Calculated properties

crystal	space group	system	method	remark	calculated smallest valence-to-conduction band gap at the same k-point [eV]
Th2S3-type Ti2O3	Pnma	-	PBEsol	doubtful: the gap is so narrow that the bands may be crossed or inverted	0.174
SnPt₂Se₆	C2/m	ultrathin sheet, 1 layer	LDA	-	1.222